* CaSn [Cmcm], +2% uniaxial strain along [001], other dimensions held: PET-OMat-S (machine-learned potential) strain energy 2.138 meV atom⁻¹, axial stress under uniaxial loading (tensile positive) 1.065 GPa
* BiMgSbSe4 [C2/m, #12], +2% uniaxial strain along [100], other dimensions held: PBE strain energy 1.614 meV atom⁻¹, axial stress under uniaxial loading (tensile positive) 0.925 GPa
* Zn4MgO5 [I-4m2, #119], -1.5% biaxial strain in the (100) plane: SevenNet-0 (machine-learned potential) strain energy 3.497 meV atom⁻¹, average in-plane stress (tensile positive) -3.005 GPa
* Nb4S5Se3 [P3m1, #156], +3% biaxial strain in the (0001) plane, other dimensions held: r²SCAN+D3(BJ) strain energy 24.88 meV atom⁻¹, average in-plane stress (tensile positive) 6.231 GPa
* Co2GeSi [P2_1, #4], +1% biaxial strain in the (001) plane, other dimensions held: PBEsol strain energy 3.134 meV atom⁻¹, average in-plane stress (tensile positive) 4.635 GPa
* VTaC2 [P-6], -1.2% biaxial strain in the (11-20) plane: MACE-MPA-0 (machine-learned potential) strain energy 2.619 meV atom⁻¹, average in-plane stress (tensile positive) -3.237 GPa
* CoMnNb2Sb2 [R3m, #160], +1.5% uniaxial strain along [11-20]: PBE strain energy 2.231 meV atom⁻¹, axial stress under uniaxial loading (tensile positive) 2.748 GPa
* Pt4SeS7, isolated sheet, +2% biaxial strain in its plane: MACE-MPA-0 (machine-learned potential) strain energy 9.075 meV atom⁻¹, mean normal membrane stress (tension positive) 1.937 N/m
* BaSrZr2O6 [Fm-3m], -2.4% biaxial strain in the (001) plane, other dimensions held: PET-OMAD-S+D3(BJ) (machine-learned potential) strain energy 22.66 meV atom⁻¹, average in-plane stress (tensile positive) -11.45 GPa
* GeSi3O8 [C2], +1.2% biaxial strain in the (001) plane: rigid-ion Morse (force field) strain energy 0.458 meV atom⁻¹, average in-plane stress (tensile positive) 0.389 GPa
* Y2GeSiO7 [Cm, #8], +1% biaxial strain in the (010) plane, other dimensions held: PBE strain energy 2.358 meV atom⁻¹, average in-plane stress (tensile positive) 3.002 GPa
* Bi3SbTe6 [R3m, #160], -0.5% biaxial strain in the (001) plane: PBE+D3(BJ) strain energy 0.377 meV atom⁻¹, average in-plane stress (tensile positive) -0.344 GPa